According to rev-vdW-DF2, the reaction Mo(N(CH3)2)4* → Mo(CH3NCH2)(N(CH3)2)3* + H* on Mo(110) precovered with 14.3 Al per nm² (1.75 nm² cell) (remark: this method missed its lab check on clean surfaces' barriers; the barrier may be too high, as the path starts above the reactants' lowest state; it binds differently on the clean surface) has a change in transition-state energy from the clean surface, with both energies relative to the gas of 3.49 eV.

According to RPBE//rev-vdW-DF2, NH3* → NH2* + H* on Cp-precovered Ir(111) (1.9 Cp/nm²) (1.61 nm² surface supercell) (remark: the layer has a lower arrangement that the search missed; the clean surface's cell may differ in width) has a change in transition-state energy from the clean surface, with both energies relative to the gas of 0.26 eV.

According to optB88-vdW//rev-vdW-DF2, the reaction HI* → H* + I* on Ru(0001) precovered with 1.9 chd per nm² (1.59 nm² cell, chd: 1,3-cyclohexadiene) (remark: the same calculation in rev-vdW-DF2 missed its lab check on clean surfaces' barriers; the clean surface's value is doubtful; the saddle is mainly another motion than the bond's breaking; the clean surface's cell may differ in width; the top lies below the separated reactants or products) has a change in transition-state energy from the clean surface, with both energies relative to the gas of 0.00 eV.

According to r2SCAN+rVV10//rev-vdW-DF2, Al(CH3)3* → Al(CH3)2* + CH3* over Rh(111) precovered with acetylacetonate at 1.9 nm⁻² (1.57 nm² cell, acac: acetylacetonate) (remark: the same calculation in rev-vdW-DF2 missed its lab check on clean surfaces' barriers; the slab's lower magnetic state isn't used; the clean surface's cell may differ in width) has a change in transition-state energy from the clean surface, with both energies relative to the gas of 0.48 eV.